Simulation summary

At the HSE06+D3 level, I2 S2 Ti1 (C2/m, no. 12) shows a calculated widest gap near the Fermi level of 1.694 eV and a calculated gap between filled and empty levels of 1.694 eV. According to PBEsol, the Cu1 Hf2 Si4(001) surface (Cmcm, no. 63) (9.1 Å thick film) has a work function of 4.46 eV. According to r2SCAN, Al at the Mn position in Mn1 Se1 (I-4m2, no. 119) (1 of 16 replaced) has a substitution energy of 1.16 eV. According to r2SCAN, Lu at the Nb position (12-fold site) in Nb5 Se4 (I4/m, no. 87) (1 of 15 replaced) has a lattice constant a of 10.01 Å, a lattice constant c of 3.453 Å, a mean distance from the doped site to its 12 nearest neighbours of 2.943 Å and a change in volume per atom of 1.386 %. At the PET-OMat-S (machine-learned potential) level, Cu3 Ni4 Ti1 (I4/mmm, no. 139) shows a volume of 11.6 Å³/atom. At the r2SCAN level, the As1 Rh1 Zr1(110) surface (F-43m, no. 216) (4.3 Å thick film) shows a mean distance to the nearest neighbour of 2.482 Å, a distance between the film's outermost nuclei of 2.209 Å and a shortest distance between two atoms of 2.435 Å. According to OFR2, ordered Mg0.5Cd0.25Hg0.25Se (Cm, no. 8) has a calculated smallest direct gap of 1.097 eV. According to HSE06, Si at the Ga position (site 2 of 3) in ordered In1.5Ga1.5N2As (P3m1, no. 156) (1 of 9 replaced) has a substitution energy of -0.23 eV. At the rev-vdW-DF2 level, Co5 Ni6 Pt3 (P3m1, no. 156) shows a density of states within about 0.4 eV of the Fermi level of 1.276 states/eV per atom, a spin polarisation near the Fermi level of -63.14 % and a largest spin moment on one atom of 1.774 μB. According to DSH, P at the O position in Ag1 C1 N1 O1 (P21/m, no. 11) (1 of 8 replaced) has a calculated gap between filled and empty levels of 1.535 eV, a net spin moment of the cell of 1 μB and a largest spin moment on one atom of 0.137 μB. At the LDA (VWN) level, Mo4 Os4 Ta3 V5 (P-43m, no. 215) shows a density of states within about 0.4 eV of the Fermi level of 0.553 states/eV per atom. According to PBEsol, a neutral Mn vacancy in Cu2 Mn1 S4 Sb1 (I-42m, no. 121) (32-atom host supercell, chemical potentials taken from the elemental phases) has a formation energy of 1.13 eV. According to PBEsol, Cu substituting for Ni in NiTiO3 (R3c) (1 in 8) (remark: not the ground state) has a substitution energy of 0.56 eV. According to r2SCAN, a neutral Ca vacancy in Ba1 Ca2 P2 (P-3m1, no. 164) (45-atom supercell) has a mean outward shift of the defect site's first shell of neighbours of 0.202 Å and a largest shift of a host atom of 0.341 Å. At the TM level, monoclinic Na3FeF6 shows a largest spin moment on one atom of 4.188 μB. According to r2SCAN, the Sn2 Te5(010) surface (C2/m, no. 12) (10.7 Å thick film) has an electron affinity of 4.16 eV.